Computed values

r2SCAN predicts that RhSn4 in P3121 has an electronic density of states near the Fermi level (within about 0.4 eV) of 0.285 states/eV per atom.
EV93 predicts that Cr2NiCu in P4/mmm (on the lattice of Cr2PtCu) has an electronic density of states near the Fermi level (within about 0.4 eV) of 1.185 states/eV per atom and a largest atomic spin magnetic moment of 2.510 μ_B.
r2SCAN gives Pt2CoPdNi4Si4 in Pmm2 an electronic density of states near the Fermi level (within about 0.4 eV) of 0.333 states/eV per atom and an E − E(I4mm ordering) of -8.639 meV/atom.
r2SCAN+D3(BJ) predicts that Ti4SnS7Se3 in P3m1 has an electronic density of states near the Fermi level (within about 0.4 eV) of 0.237 states/eV per atom.